Computed values

ScGa2BN4 (Pm) was studied in PBE, where its electron band mass equals 0.27 m0.
Within PBEsol, hexagonal InGaO₃ (P6₃/mmc) (keeping the LuGaO₃ lattice) is found to have an electron band mass of 0.18 m0.
NbVO₅ (Cm) was studied in PBEsol, where its electron band mass equals 1.21 m0.
Within PBE, Cd₄Mg₃ZnTe₈ (I-4m2) is found to have an electron band mass of 0.10 m0.
Within PBE+D3(BJ)+U, RbMg₂AsS (I-4m2) is found to have an electron band mass of 0.17 m0.
laffittite (AgHgAsS₃) was studied in LAK, where its electron band mass equals 0.65 m0.
MgZnO₂ (Pmn2₁) was studied in PBE, where its electron band mass equals 0.27 m0.
Within PBEsol, Li₂TaVO₆ (R3) (keeping the Li₂TaNbO₆ lattice) (remark: doubtful) is found to have an electron band mass of 2.15 m0.
Within LDA, In₆AlBN₈ (P-42m) (remark: doubtful: the gap is so narrow that the bands may be inverted) is found to have an electron band mass of 0.09 m0.
Within PBE+D3(BJ), WMoS₂Se₂ (P-3m1) (+1% [1-100] uniaxial strain, lateral dimensions fixed) (remark: doubtful: the gap is so narrow that the bands may be inverted) is found to have an electron band mass of 0.67 m0.
ScZnInO₄ (R3m) was studied in PBEsol, where its electron band mass equals 0.26 m0.
BaSrTiPbO6 (Pmm2) was studied in r2SCAN, where its electron band mass equals 0.51 m0.